| compound | space group | case | theory | remark | result |
|---|---|---|---|---|---|
| In₂SnBi₂ intermetallic | C2/m | - | r²SCAN+rVV10 | - | a-axis plasma frequency 8.08 eV; plasma frequency along the b axis 8.08 eV; ħω_p,c 7.75 eV; free-carrier plasma frequency along the direction where it is highest 8.08 eV |
| Mg₂PbBi₂ intermetallic | P-3m1 | - | optB86b-vdW | - | formation energy -0.16 eV per atom |
| MgZr5In3 | P63/mcm | (10-10) surface | r2SCAN meta-GGA | - | E_surf 1.42 J m⁻² |
| NaBiTe₂ (sodium bismuth telluride) | I4₁/amd | - | r²SCAN+rVV10 | without LO-TO splitting | top zone-centre optical mode 173 cm-1 |
| TiMn₂B₄ (titanium manganese boride) | Immm | - | r2SCAN meta-GGA | - | calculated band gap 0.00 eV |
| MgHgSeS | P3m1 | - | strained cells' levels (r²SCAN, without spin-orbit coupling) | - | hole deformation potential Ξ_h 1.7 eV |
| Y4SbSe3 | I4/mmm | - | r2SCAN meta-GGA | - | crystal density 5.82 g cm⁻³; formation energy with respect to competing phases 15 meV atom⁻¹; atomization energy per atom 5.18 eV per atom; D(E_F) 0.46 per eV per atom |
| AgAuF₄ (silver gold fluoride) | I4/mcm | - | PBE0 | - | calculated minimum direct energy gap 4.30 eV; crystal density 6.69 g cm⁻³; formation energy with respect to competing phases -109 meV atom⁻¹ |
| (001) anti-K2NiF4-type Ca₄Bi₂O surface | - | - | r2SCAN meta-GGA | - | E_surf 0.42 J m⁻² |
| PrRe2Si2 | Imma | - | r2SCAN meta-GGA | - | crystal density 10.39 g cm⁻³; formation energy with respect to competing phases -29 meV atom⁻¹; D(E_F) 0.30 per eV per atom |
| BaRhSn | P21/c | - | r2SCAN meta-GGA | - | total magnetic moment per atom 0.00 μ_B/atom |
| ScInSe2 | R-3m | - | G0W0 from r²SCAN (with r²SCAN's spin-orbit coupling added) | - | calculated lowest direct G₀W₀ quasiparticle gap including SOC 1.78 eV; calculated energy of the minimum direct gap above E_g in G₀W₀ with SO coupling 0.88 eV |
| Hf₂(PO₄)₂(SeO₄) | Pc | - | G0W0 from r²SCAN | - | minimum vertical gap from one-shot GW before the excitonic correction 7.08 eV |
| Al2GeTe | I-42d | temperature: 300, mass of: Ge, mass: 28.1 | Boltzmann equation in r²SCAN, with Ge's mass set to 28.1 | - | relative coherence contribution to the lattice thermal conductivity at 300 K (BTE, r2SCAN, one element's mass changed) 1.00 %; four-phonon scattering fraction for heat-carrying modes at 300 K from the Boltzmann transport equation with r2SCAN and an altered atomic mass for one element 8.0 %; phonon mean free path at 50% cumulative lattice thermal conductivity at 300 K (BTE, r2SCAN, one element's mass changed) 175.4 nm; BTE-calculated LTC along the a axis at 300 K using r2SCAN with one element assigned a different mass 16.16 W/(m·K); b-axis lattice thermal conductivity at 300 K (BTE, r2SCAN) with the atomic mass of one element changed 16.16 W/(m·K); c-axis lattice thermal conductivity at 300 K from the Boltzmann transport equation in r2SCAN with the atomic mass of one element altered 14.36 W/(m·K) |
| Zn2PbSiAs4 | I-4 | temperature: 900, bands: hse06, carriers: holes, doping: 19 | phonons at Γ and the response to a field (r²SCAN) | - | static dielectric constant used in AMSET 18.9; effective polar optical phonon energy ħω_po 22 meV |
| alpha-SnSe | Pnma | - | an optimally tuned hybrid (PBE-based, with a spin-orbit correction) | - | offset of the lowest direct gap above the band gap, calculated with the optimally tuned hybrid 0.32 eV |
| ordered Bi₂Te₁.₅S₁.₅ | R3m | - | r²SCAN's bands fitted to HSE06's (with spin-orbit coupling) | - | input bandgap (HSE06+SOC) 0.06 eV |
| T2-MgAl2C2 | P-3m1 | (0001) surface | r2SCAN meta-GGA | - | valence band maximum below the vacuum level 4.01 eV |
| La₃In₅O₁₂ (lanthanum indium oxide) | Ia-3d | - | HSE06 hybrid DFT | - | formation energy -2.33 eV per atom |
| GeVO4 | Cmmm | - | r²SCAN+U | - | maximum on-site magnetic moment 0.79 μ_B; J_s 0.00 T; magnetic energy difference ΔE = E_other − E_FM (lowest-energy other order) -12 meV per magnetic atom |
| HgGa₂Se₃ (mercury gallium selenide) | C2/m | - | r2SCAN meta-GGA | - | formation energy -0.51 eV per atom |
| In₂Si₂O₇ | P2₁/c | - | r2SCAN meta-GGA | - | κ_lat along the a axis at 300 K from the phonon Boltzmann equation in r2SCAN 7.50 W/(m·K); lattice thermal conductivity along the b axis at 300 K (BTE, r2SCAN) 6.26 W/(m·K); r2SCAN BTE lattice thermal conductivity along c at 300 K 6.48 W/(m·K); thermal-conductivity-weighted median phonon mean free path at 300 K from r2SCAN BTE calculations 49.4 nm; average lattice thermal conductivity κ_L at 300 K without isotope scattering (Boltzmann transport equation, r2SCAN) 6.83 W/(m·K); τ_4ph⁻¹/τ_tot⁻¹ for heat-carrying modes (r2SCAN-BTE, T = 300 K) 7.4 % |
| (11-2) ordered Hf₀.₇₅Ti₀.₂₅O₂ surface | P-1 | - | r2SCAN meta-GGA | - | E_surf 1.26 J m⁻² |
| high-temperature clinoenstatite (MgSiO₃) | - | - | AMSET without the carriers' screening of phonons (r²SCAN's bands fitted to HSE06's, with spin-orbit coupling) | - | relative contribution of polar optical phonons to electron scattering in the pure crystal at 600 K 98 %; AMSET n-type PF_best/PF_worst at 600 K and the optimal doping for the best axis 1.1; AMSET-calculated best-axis power factor (PF) at 600 K, maximized over electron concentration 1.6 μW/(cm K²); electrical conductivity at an electron concentration of 10¹⁹ cm⁻³ and 600 K (AMSET) 21 S/cm; electron drift mobility μ computed using AMSET at a carrier density of 10¹⁹ cm⁻³ and 600 K 13 cm²/Vs |